Calculated properties

At the r2SCAN+rVV10 level, Nb3WO8 (space group Cmmm) (remark: doubtful: it includes the strain energy of another functional's geometry) shows a formation enthalpy of -2.64 eV/atom.

According to MS2, ScRuFe2O6 (space group R3) (remark: doubtful: it includes the strain energy of another functional's geometry) has a formation enthalpy of -1.89 eV/atom.

At the revPBE level, InBSbAs (space group R3m) shows a formation enthalpy of 0.14 eV/atom.

At the PET-OMAD-S (machine-learned potential) level, Y2Sc2AlN5 (space group C2/m) shows a formation enthalpy of -1.71 eV/atom.

According to PET-OMat-S (machine-learned potential), TiTaRu2Si4 (space group P2/m) has a formation enthalpy of -0.49 eV/atom.

According to PBEsol, K2TaNbO6 (space group Pmm2) (remark: doubtful: it includes the strain energy of another functional's geometry) has a formation enthalpy of -2.71 eV/atom.

According to LDA, Si3GeSn2 (space group Imm2) (remark: doubtful: it includes the strain energy of another functional's geometry) has a formation enthalpy of 0.11 eV/atom.

According to PBE, K4P3Cl3 (space group Cm) has a formation enthalpy of -1.03 eV/atom.

At the PET-MAD-S 1.6 (machine-learned potential) level, GaAl6As5Sb2 (space group R3m) shows a formation enthalpy of -0.46 eV/atom.

At the LDA level, VWO5 (space group I4mm) (remark: doubtful: it includes the strain energy of another functional's geometry) shows a formation enthalpy of -2.39 eV/atom.

According to PBE+D3, In5As4Sb (space group Cm) has a formation enthalpy of -0.22 eV/atom.

At the LDA level, ScCd2InO5 (space group P6_3/mmc) (remark: doubtful: it includes the strain energy of another functional's geometry) shows a formation enthalpy of -2.04 eV/atom.

According to PBE, Pt2Bi3 (space group P6_3/mmc) (remark: doubtful: it includes the strain energy of another functional's geometry) has a formation enthalpy of -0.21 eV/atom.

At the PBEsol level, Ba3HfPb2O9 (space group P4/mmm) shows a formation enthalpy of -2.36 eV/atom.

At the PBE level, NiCu2Al3 (space group P-3m1) shows a formation enthalpy of -0.36 eV/atom.

According to revTPSS, TiMoN2 (space group P-3m1) has a formation enthalpy of -1.03 eV/atom.

At the PBE+U level, Ba2CoAlO5 (space group Imma) shows a formation enthalpy of -2.65 eV/atom.

According to SevenNet-0 (machine-learned potential), CoTe (space group P6_3/mmc) has a formation enthalpy of -0.10 eV/atom. When it is measured, the formation enthalpy is -38 kJ/mol (298 K).

At the PW91 level, Mg14AlGa (space group Amm2) (remark: doubtful: it includes the strain energy of another functional's geometry) shows a formation enthalpy of -0.01 eV/atom.

At the PBE level, ScAlP2 (space group P3m1) shows a formation enthalpy of -0.75 eV/atom.

At the rev-vdW-DF2 level, NbMoSe3S (space group P3m1) shows a formation enthalpy of -0.87 eV/atom.

At the PBE+U level, Ag2ZnV2F14 (space group C2/m) shows a formation enthalpy of -2.41 eV/atom.

At the MS2 level, Ni4GeSi (space group P-6m2) (remark: doubtful: it includes the strain energy of another functional's geometry) shows a formation enthalpy of -0.36 eV/atom.

At the MACE-MPA-0 (machine-learned potential) level, AlIn3O6 (space group R-3) shows a formation enthalpy of -2.02 eV/atom.